Nb$_4$Al$_3$Mo$_2$ [P$\bar{3}$m1, no. 164] by MACE-MPA-0 (machine-learned potential) -> enthalpy of formation -0.14 eV atom⁻¹
CoPtNi$_5$ [R3m, no. 160] by DFT-r2SCAN -> enthalpy of formation 0.04 eV atom⁻¹
NbPt$_6$Zn [Cmmm, no. 65] by DFT-PBEsol -> enthalpy of formation -0.55 eV atom⁻¹
W$_3$Si$_4$ [I4/mmm, no. 139] by DFT-HSE06 -> enthalpy of formation -0.31 eV atom⁻¹